When the initial uptake of dichlorobis(cyclopentadienyl)hafnium after the inhibitor acetic acid (100 Pa; a layer with a one-molecule gap in each cell wherever it stays) on bare W(110) as against amorphous SiO$_{2}$ with 4.1 × 10¹⁴ OH/cm² (at 10 Pa precursor) is calculated with transition-state theory on rev-vdW-DF2//r2SCAN+rVV10 (no better than guessing on published processes) (remark: this method missed its lab check on sticking probabilities; first steps on ideal surfaces, not a film's selectivity; one patch of a glass that a learned potential made; the reference surface relaxed to a lower form; the slab has a lower form; this approach missed its lab check on selectivity; uptake on SiO2 may be too high; uptake on W(110) is rough), the log10 of the W(110)/SiO$_{2}$ uptake rate ratio at 150 °C is -17.8.